Simulation summary

Crystal  System  Functional  Remark  Quadrupole coupling C_Q of ¹⁷O [MHz]  Field-gradient asymmetry η
amorphous InGaZnO4 cooled from the melt at 270 K/ps  O atom (bonded to 1 In, 1 Ga and 1 Zn at 1.88 to 2.07 Å), sample 2, generated by quenching, no defect introduced  r2SCAN meta-GGA  such values missed their lab check; a learned potential made the glass  4.28  0.34